Computed values

a-InGaZnO4, O atom (neighbours Ga at 1.83 Å (which has 4 O), Zn at 2.06 Å (5 O), In at 2.12 Å (5 O), Zn at 2.14 Å (5 O)), quenched sample no. 5, free of defects, convolved with a 1 eV broadening function, energies calibrated on the observed peak of ZnO by r²SCAN with half a core hole (remark: such values missed their lab check; a learned potential made the glass) → onset of the O K-edge absorption (where the cross-section reaches 0.25 Mb) 532.59 eV, centroid of the O K-edge absorption (over 528 to 548 eV) 538.99 eV, peak energy of the O K-edge absorption (1st of 2 peaks) 535.6 eV, peak energy of the O K-edge absorption (2nd of 2 peaks) 540.4 eV